Computed values

With PET-OMat-S (machine-learned potential), we obtain for In2SeS (#31) a shear modulus (Hill average) of 13.16 GPa, a Young's modulus (Hill average) of 31.56 GPa, a Poisson's ratio (Hill average) of 0.199, a longitudinal speed of sound in a polycrystal of 2.627 km/s, a transverse speed of sound in a polycrystal of 1.610 km/s and an elastic Debye temperature of 174.6 K.
With PET-OMat-S (machine-learned potential), we obtain for RuCoNi2Si8 (#166) a shear modulus (Hill average) of 37.72 GPa, a Young's modulus (Hill average) of 104.5 GPa, an elastic constant C11 of 195.5 GPa, an elastic constant C12 of 124.4 GPa, an elastic constant C13 of 125.2 GPa and an elastic constant C33 of 224.4 GPa.
With EAM (force field), we obtain for Ni2Al5 (#12) (remark: doubtful: it relaxed to a cell whose proportions differ from the given one's by over 8%) a shear modulus (Hill average) of 52.43 GPa, a Young's modulus (Hill average) of 138.0 GPa, a Poisson's ratio (Hill average) of 0.316, a longitudinal speed of sound in a polycrystal of 6.666 km/s, a transverse speed of sound in a polycrystal of 3.455 km/s and an elastic Debye temperature of 482.0 K.
With SevenNet-l3i5 (machine-learned potential), we obtain for TiNbSi2 (#71) a shear modulus (Hill average) of 21.66 GPa and a Young's modulus (Hill average) of 61.91 GPa.
Calculations on YBiAlGaO6 (#146) with MACE-MPA-0 (machine-learned potential) yield a shear modulus (Hill average) of 70.78 GPa, a Young's modulus (Hill average) of 180.6 GPa, an elastic constant C11 of 288.1 GPa, an elastic constant C12 of 134.4 GPa, an elastic constant C13 of 64.75 GPa and an elastic constant C33 of 172.4 GPa.
Calculations on NbSn3S8 (#164) with vdW-DF-C09 yield a shear modulus (Hill average) of 23.51 GPa, a Young's modulus (Hill average) of 59.60 GPa, an elastic constant C11 of 120.7 GPa, an elastic constant C12 of 40.95 GPa, an elastic constant C13 of 22.12 GPa and an elastic constant C33 of 39.36 GPa.
Calculations on Si3Ge3N8 (#166) with MACE-MPA-0 (machine-learned potential) yield a shear modulus (Hill average) of 205.7 GPa, a Young's modulus (Hill average) of 483.0 GPa, a highest zone-centre vibration of the computed cell of 884.7 cm⁻¹, an energy of mixing from Si3N4 and Ge3N4 in the Fd-3m structure of -30.16 meV/atom, a Poisson's ratio (Hill average) of 0.174 and a Vickers hardness (empirical estimate) of 31.06 GPa.
Calculations on Cs2SiSe3 (C2/m) with PBEsol yield a shear modulus (Hill average) of 5.99 GPa and a Young's modulus (Hill average) of 15.69 GPa.
Calculations on MgZnGeO4 (#74) with SevenNet-l3i5 (machine-learned potential) yield a shear modulus (Hill average) of 75.57 GPa, a Young's modulus (Hill average) of 196.1 GPa and a highest zone-centre vibration of the computed cell of 701.0 cm⁻¹.
Calculations on Sn2GeSi5 (R3m) with GFN1-xTB (tight binding) yield a shear modulus (Hill average) of 29.69 GPa, a Young's modulus (Hill average) of 77.90 GPa, an elastic constant C11 of 108.0 GPa, an elastic constant C12 of 46.17 GPa, an elastic constant C13 of 45.06 GPa and an elastic constant C33 of 135.4 GPa.
With SevenNet-l3i5 (machine-learned potential), we obtain for SnSiO4 (#20) a shear modulus (Hill average) of 15.96 GPa, a Young's modulus (Hill average) of 29.41 GPa, a highest zone-centre vibration of the computed cell of 997.0 cm⁻¹, a Poisson's ratio (Hill average) of -0.079, a longitudinal speed of sound in a polycrystal of 2.987 km/s and a transverse speed of sound in a polycrystal of 2.188 km/s.
With PBE, we obtain for RbAlGeO4 (#173) a shear modulus (Hill average) of 31.06 GPa, a Young's modulus (Hill average) of 78.83 GPa, an elastic constant C11 of 88.95 GPa, an elastic constant C12 of 30.18 GPa, an elastic constant C13 of 31.87 GPa and an elastic constant C33 of 164.4 GPa.